First-principles data

formula	symmetry	system	theory	result
Mg3Sc	-	(111) film, about 8 Å thick, with Pd for the outermost Mg	PBEsol	mean distance to the nearest neighbour 2.734 Å; height between the outermost atoms 4.975 Å; distance from a replaced site to the nearest atom of the rest of the film 2.638 Å
wurtzite GaN	P63mc	(10-10) surface, 5.5 Å film	PBEsol	mean distance to the nearest neighbour 1.844 Å; distance between the film's outermost nuclei 3.645 Å; shortest distance between two atoms 1.818 Å
ordered Si0.5Ge0.5O2 (010)	Cmmm, No. 65	15.5-Å-thick slab	PBE	mean distance to the nearest neighbour 1.823 Å; distance between the film's outermost nuclei 14.81 Å; shortest distance between two atoms 1.718 Å
Sn2CdAu	-	(10-10) surface slab, ≈12-Å-thick layer with the outermost Sn substituted by Ge, indices in the ordered crystal's lattice basis	PBEsol	mean distance to the nearest neighbour 2.741 Å; height between the outermost atoms 9.477 Å; distance from a replaced site to the nearest atom of the rest of the film 2.613 Å
Ni3Pd2Co (010)	Amm2, No. 38	5.6-Å-thick slab	PBE	mean distance to the nearest neighbour 2.455 Å; distance between the film's outermost nuclei 3.965 Å; shortest distance between two atoms 2.352 Å
monoclinic ZrO2	P21/c	(010) surface, 10.5 Å film	PBE	mean distance to the nearest neighbour 2.047 Å; distance between the film's outermost nuclei 9.482 Å; shortest distance between two atoms 1.931 Å
VTeSe	P3m1, No. 156	atomically thin sheet, number of layers: 3	PBE+D3(BJ)	mean distance to the nearest neighbour 2.545 Å; height between the outermost atoms 15.77 Å; mean spacing of the layers 6.230 Å
ordered In0.5Ga0.5Se0.375S0.125Te0.5	-	atomically thin sheet	PBE	mean distance to the nearest neighbour 2.645 Å; height between the outermost atoms 5.220 Å; lattice constant a 8.164 Å; mean distance from Se to its 3 nearest neighbours 2.681 Å; mean distance from S to its 3 nearest neighbours 2.573 Å